scalar-relativistic r2SCAN run on an isolated pair of neutral Zn and Ag atoms, lowest electronic state found, relative to the separate atoms (remark: not checked against measurements) finished: interaction energy (0.7 Å apart) = 637.5 eV, interaction energy (0.8 Å apart) = 387.8 eV, interaction energy (0.9 Å apart) = 243.9 eV, interaction energy (1 Å apart) = 155.8 eV, interaction energy (1.1 Å apart) = 99.93 eV, interaction energy (1.2 Å apart) = 63.18 eV
r2SCAN-D4//ωB97X-D3(BJ) run on reaction NiO(OH)(g) → Ni(OH)(g) + O(g) (remark: not checked against measurements) finished: bond dissociation energy at 0 K = 4.41 eV
r2SCAN+rVV10 run on perovskite phase of BaZrO3, (001) film at +2% biaxial strain, space group Fmmm (remark: not checked against measurements) finished: mean bond length of Ba = 2.986 Å, shortest bond of Ba = 2.911 Å, effective coordination number of Ba = 11.8, largest displacement of Ba from its ideal site = 0.01 Å, mean bond length of Zr = 2.117 Å, shortest bond of Zr = 2.078 Å
RPBE//rev-vdW-DF2 run on the reaction RhCp(CO)2* → Rh(cyclo[CCHCHCHCH])(CO)2* + H* on Si-terminated MnP-type RhSi(011) (axes b < a < c) (remark: this method puts whole depositions too far uphill) finished: reaction energy (each species adsorbed separately) = -0.14 eV
r2SCAN+rVV10 on r2SCAN geometries run on Si-rich a-SiN:H (13% H) containing one added Mo atom, charge state 0, averaged over cells (remark: not checked against measurements; the glass is a bond-switching model; a lower path may be missing) finished: barrier to migrate 10 Å from its lowest site = 4.20 eV
r2SCAN+rVV10 run on bare NiAl(110) surface, C atom (bonded to O and W; one of 4 alike) of intact adsorbed W(CO)6, surface coverage 1.08 nm⁻² (remark: at best metastable, as a reacted form is lower) finished: bond length C-O = 1.15 Å, bond length C-W = 2.06 Å, height above the adsorbate-free surface's top heavy atom = 2.8 Å
DD-PBE0 run on O-site F dopant in low-density a-InGaZnO4 (5.24 g/cc), where the host O had bonds of 1.82 Å to Ga and 2.15 and 2.19 Å to In, Fermi level at the bottom of the conduction band, with respect to 1/2 F2 and 1/2 O2 (remark: a learned potential made the glass; not checked against measurements; one site in one model; includes a lasting rearrangement of the glass) finished: formation energy (charge -1) = -0.06 eV
transition-state theory on optB88-vdW//r2SCAN+rVV10 (no better than guessing on published processes) run on Pt(111) (clean) vs. a-HfO2 (6.7 OH nm⁻²), initial uptake of MoO2Cl2 after the inhibitor 3-hexyne (100 Pa; a layer with a one-molecule gap in each cell wherever it stays), precursor partial pressure 10 Pa (remark: r2SCAN+rVV10 missed its lab check on sticking probabilities; first steps on ideal surfaces, not a film's selectivity; one patch of a glass that a learned potential made; the limits are for a further step that takes 1 s or no time; this approach missed its lab check on selectivity; uptake on Pt(111) is rough) finished: lower limit of log10 of the uptake rate on Pt(111) over that on HfO2 (250 °C) = -6.4, lower limit of log10 of the uptake rate on Pt(111) over that on HfO2 (400 °C) = -8.8, lower limit of log10 of the uptake rate on Pt(111) over that on HfO2 (550 °C) = -10.2, upper limit of log10 of the uptake rate on Pt(111) over that on HfO2 (250 °C) = 0.0, upper limit of log10 of the uptake rate on Pt(111) over that on HfO2 (400 °C) = 0.0, upper limit of log10 of the uptake rate on Pt(111) over that on HfO2 (550 °C) = 0.0
ωB97M-V//ωB97X-D3(BJ) run on gaseous ZnCl(hmds), name: (bis(trimethylsilyl)amido)chlorozinc finished: N 2p share of the orbital emptied by vertical ionization = 66 %, C 2p share of the orbital emptied by vertical ionization = 23 %, root-mean-square radius of the orbital emptied by vertical ionization = 1.9 Å
r2SCAN on HSE06 geometries run on low quartz (SiO2), B_Si–As_Si center, charge +1, spin 1/2, about C1 symmetry, nucleus: Si with 4 O at 1.60 to 1.65 Å, 3.32 Å from the atom with the most spin (remark: HSE06, which gave the structure, may spread the hole too far) finished: net spin on the atom (in its Voronoi cell) = -0.002 electrons
ωB97X-D3(BJ) run on the gas-phase ligand exchange HfF4 + Al(CH3)3 → Hf(CH3)F3 + Al(CH3)2F finished: Hf-C distance (new bond in the first product) = 2.20 Å, Hf-C Mayer bond order (new bond in the first product) = 1.03, Hirshfeld charge on the Hf in the first product = 0.97 e, Al-F distance (new bond in the second product) = 1.67 Å, Al-F Mayer bond order (new bond in the second product) = 1.06, Hirshfeld charge on the Al in the second product = 0.65 e
HSE06 (relaxed in HSE06) run on interstitial O in amorphous Ga-Zn oxide (Ga:Zn = 5:1), at a site where it rests at charge 0 as a peroxide ion, with O bonded to Ga at 1.82 Å, and O bonded to Zn at 1.92 Å, Ga at 1.92 Å, Fermi level at the conduction band minimum, against ½O2 (remark: a learned potential made the glass; not checked against measurements, and a related check on crystals missed; one site in one model) finished: formation energy (charge 0) = 1.39 eV, formation energy (charge -1) = -0.24 eV, formation energy (charge -2) = -2.14 eV
HISS + transition-state theory with a kT/h prefactor run on regular O atom near the interface between a-Al2O3 and the bixbyite-structure In2O3(001) beneath it, 5.2 Å into the amorphous Al2O3 from interface 1, total charge +1, reaction: among the atoms of O-H, a step that breaks Al-O, Al-O and O-H and forms In-O, Al-O, Al-O, Al-O and O-H (remark: one path at one site in one model; a more direct path may be much lower; not checked against measurements) finished: log10 of the zero-point-corrected forward rate per second (at 125 °C) = 4.1, log10 of the zero-point-corrected forward rate per second (at 400 °C) = 8.0, log10 of the zero-point-corrected reverse rate per second (at 125 °C) = -5.2, log10 of the zero-point-corrected reverse rate per second (at 400 °C) = 2.4
DFT-PBEsol run on perovskite SrTiO3 with 1 La for Sr and 1 Na for Sr in 4 formula units, lowest arrangement found, stress-free, space group P1, pseudocubic axes a ≤ b ≤ c (remark: the same calculation in PBEsol on the r2SCAN+rVV10 structure missed its lab check) finished: optical permittivity along a = 6.26, optical permittivity along b = 6.30, optical permittivity along c = 6.25
transition-state theory on r2SCAN+rVV10 run on Zn2SiO4 glass, reaction Si-O + H2O → Si-OH + H-O of one molecule with one Si-O bond, one scissile bond (1.6 Å, chosen for a low TS), attacked Si center bound to 4 O, leaving-group O to 1 Si and 1 Zn at 109° to the scissile bond (remark: not checked against measurements; a learned potential made the glass; other bonds change too; the search is unsure in glasses with a metal; the highest of 2 saddles; includes the molecule's move from another atom, where it may react more easily; no tunnelling or back reaction) finished: log10 of the rate constant in s⁻¹ (once the molecule is beside the bond, 400 °C) = 7.6, log10 of the rate constant in s⁻¹ (once the molecule is beside the bond, 900 °C) = 10.1
PBE0-D3(BJ)/SMD//B3LYP-D4 run on cleavage of the Si–C bond in SiF3-CH2SiH3 (model cluster for SiC or SiCO) by aqueous F⁻, associative attack at 1 molar etchant, with 3 more water molecules included explicitly (remark: this method missed its lab check) finished: Gibbs energy of the reactant complex relative to the separated reactants (25 °C) = 33.4 kJ/mol, Gibbs energy of the first intermediate relative to the separated reactants (adduct, 25 °C) = -3.3 kJ/mol, Gibbs energy of the second transition state relative to the separated reactants (Si-O forms, 25 °C) = 23.6 kJ/mol, Gibbs energy of the second intermediate relative to the separated reactants (adduct, 25 °C) = 23.3 kJ/mol, Gibbs energy of the third transition state relative to the separated reactants (Si-C breaks and H transfer, 25 °C) = 112.6 kJ/mol, Gibbs energy of the product complex relative to the separated reactants (25 °C) = -87.6 kJ/mol